Computed values

| formula | system | theory | remark | shortest interatomic distance from Ni [angstrom] |
|---|---|---|---|---|
| interstitial Ni in amorphous Y2O3 | in the -1 charge state, mean over the most stable site of each cell | DFT-r2SCAN | this method missed its lab check; a learned potential made the glass; charge or spin leaves the guest in some cells | 1.87 |
| interstitial Ni in amorphous Nb2O5 | in the +2 charge state, mean over the most stable site of each cell | DFT-r2SCAN | this method missed its lab check; a learned potential made the glass | 1.92 |
| interstitial Ni in amorphous GeO2 | in the -1 charge state, mean over the most stable site of each cell | DFT-r2SCAN | this method missed its lab check; a learned potential made the glass; charge or spin leaves the guest in some cells | 1.94 |